Computed values

## amorphous InGaZnO4 of low density (4.75 g/cm³), O atom (neighbours Ga at 1.86 Å (which has 4 O), In at 2.10 Å (3 O), In at 2.19 Å (6 O); 2.96 Å from the defect) at an O vacancy holding one H (charge 0; as H on metal; the missing O was bonded to 2 In and 1 Zn; nearest metals Zn at 1.7 Å, In at 2.3 Å, In at 2.4 Å, Ga at 3.2 Å and Ga at 3.7 Å)
LAK on r2SCAN geometries results
remark: not checked against measurements; a learned potential made the glass; this form is never the stable one in HSE06
isotropic ¹⁷O hyperfine coupling: -80.0 MHz
principal ¹⁷O hyperfine value (smallest in size): -70.8 MHz
principal ¹⁷O hyperfine value (middle in size): -71.2 MHz
principal ¹⁷O hyperfine value (largest in size): -98.1 MHz